Calculations on a pair made of La substituting for Hf and Ta substituting for Hf in ferroelectric orthorhombic hafnium dioxide (charge +1, spin 1/2, about C1 symmetry, nucleus: O with 3 Hf at 2.03 to 2.15 Å, 4.54 Å from the atom with the most spin) with HSE (remark: a lower, rearranged state exists; the electron may be partly the host's own) yield a Fermi contact hyperfine coupling a_iso of ¹⁷O of -3.03 MHz, an A_dip(¹⁷O) (A∥ = A_iso + 2A_dip) of -3.59 MHz, a ¹⁷O NQCC of 1.55 MHz, a η_EFG of 0.57, a net spin within the atom's Voronoi cell of 0.020 electrons and a s contribution to the site's PAW-sphere spin magnetisation of 0.001 electrons. Calculations on Ge on Al's site next to La on Al's site in α-Al2O3 (space group R-3c) (charge 0, spin 1/2, about C1 symmetry, nucleus: O with 3 Al at 1.87 to 2.00 Å and 1 Ge at 2.15 Å, 2.15 Å from the atom with the most spin) with HSE (remark: this charge is never the stable one) yield a Fermi contact hyperfine coupling a_iso of ¹⁷O of -45.9 MHz, an A_dip(¹⁷O) (A∥ = A_iso + 2A_dip) of -9.01 MHz, a ¹⁷O NQCC of 2.29 MHz, a η_EFG of 0.21, a net spin within the atom's Voronoi cell of 0.054 electrons and a s contribution to the site's PAW-sphere spin magnetisation of 0.005 electrons. With r²SCAN on HSE06 geometries, we obtain for a pair made of C substituting for O and Mg substituting for Hf in hafnium zirconate (space group Pc, No. 7) (polar orthorhombic phase, Hf and Zr in alternate (001) planes, charge +1, spin 1/2, on the O site with 2 Hf and 1 Zr at a mean 2.11 Å, about C1 symmetry, nucleus: O with 1 C at 1.38 Å, 1 Mg at 2.12 Å, 1 Zr at 2.31 Å and 1 Hf at 2.67 Å, 1.38 Å from the atom with the most spin) (remark: this charge is never the stable one; in a test radical the isotropic part was over 25% off the all-electron value) a Fermi contact hyperfine coupling a_iso of ¹⁷O of -26.4 MHz and an A_dip(¹⁷O) (A∥ = A_iso + 2A_dip) of -18.5 MHz. Calculations on Cl substituting for O in C-type yttrium(III) oxide (charge 0, spin 1/2, about C1 symmetry, nucleus: O with 4 Y at 2.21 to 2.28 Å, 4.18 Å from the atom with the most spin) with HSE yield a Fermi contact hyperfine coupling a_iso of ¹⁷O of -14.5 MHz, an A_dip(¹⁷O) (A∥ = A_iso + 2A_dip) of -3.70 MHz, a ¹⁷O NQCC of -0.92 MHz, a η_EFG of 0.85, a net spin within the atom's Voronoi cell of 0.067 electrons and a s contribution to the site's PAW-sphere spin magnetisation of 0.002 electrons. With r²SCAN on HSE06 geometries, we obtain for Mo on Zr's site in monoclinic ZrO2 (space group P21/c) (charge -1, spin 3/2, about C1 symmetry, nucleus: O with 3 Zr at 2.09 to 2.16 Å, 2.73 Å from the atom with the most spin) (remark: in a test radical the isotropic part was over 25% off the all-electron value) a Fermi contact hyperfine coupling a_iso of ¹⁷O of -11.8 MHz and an A_dip(¹⁷O) (A∥ = A_iso + 2A_dip) of -1.70 MHz. With DD-PBE0 on HSE06 geometries, we obtain for a pair made of Al substituting for Si and a Li interstitial in α-quartz silicon dioxide (charge +1, spin 1/2, about C1 symmetry, nucleus: O with 2 Si at 1.59 to 1.64 Å, 2.58 Å from the atom with the most spin) (remark: HSE06, which gave the structure, may spread the hole too far) a Fermi contact hyperfine coupling a_iso of ¹⁷O of -2.35 MHz, an A_dip(¹⁷O) (A∥ = A_iso + 2A_dip) of -5.57 MHz, a ¹⁷O NQCC of -5.39 MHz and a net spin within the atom's Voronoi cell of 0.026 electrons. With HSE, we obtain for Ta substituting for Ti in rutile titania (charge 0, spin 1/2, about C2v symmetry, nucleus: O with 3 Ti at 1.86 to 2.03 Å, 2.03 Å from the atom with the most spin, mean of 2 alike, the lower in isotropic coupling's size of 2 such) (remark: the defect's images may have set the spin's place) a Fermi contact hyperfine coupling a_iso of ¹⁷O of 6.03 MHz, an A_dip(¹⁷O) (A∥ = A_iso + 2A_dip) of -2.68 MHz, a net spin within the atom's Voronoi cell of 0.014 electrons, a s contribution to the site's PAW-sphere spin magnetisation of -0.001 electrons and a PAW-sphere p spin population of the atom of -0.008 electrons.